Computed values

ωB97X-D3(BJ) gives gaseous SbCl2(NMe2) (name: dichloro(dimethylamido)antimony) a shortest distance from the central antimony atom to a ligand chlorine atom of 2.332 Å, a longest Sb–Cl distance from the central atom to a ligand of 2.356 Å, an antimony–nitrogen distance of 1.978 Å, a Cl-Sb-Cl bond angle of 95 deg, a smallest angle subtended at antimony by its chlorine and nitrogen neighbours of 96 deg and a maximum bond angle θ(Cl-Sb-N) of 99 deg.
PBE0-D3(BJ) predicts that gaseous SbCl2(NEtMe) has a shortest Sb–Cl bond distance between the central atom and a ligand of 2.350 Å, a longest center-to-ligand Sb-Cl distance of 2.376 Å, a d(Sb-N), centre to ligand of 1.985 Å, an intrinsic atomic orbital (IAO) charge of the central Sb atom of 1.08 e and an atoms-in-molecules (AIM) charge of the central Sb atom of 1.60 e.